DFT results

## In3GaAl3P7 (R3m), -1% biaxial strain in the (0001) plane
HSE06 results
theoretical band gap: 1.8 eV

## tetragonal SnPb₄Se₃Te₂ (I4mm), +1% biaxial strain in the (001) plane
HSE06 results
lattice constant a: 4.497 Å
lattice constant c: 31.44 Å
density: 7.521 g/cm³
mean distance to the nearest neighbour: 3.011 Å
shortest distance from Pb to its first shell of neighbours: 2.959 Å
longest distance from Pb to its first shell of neighbours: 3.464 Å

## tetragonal copper indium gallium selenide Cu₂InGaSe₄ (I4̄)
HSE06 results
theoretical band gap: 2.3 eV

## Pt4GeSe5 (R-3m)
PET-OMat-S (machine-learned potential) results
bulk modulus: 107 GPa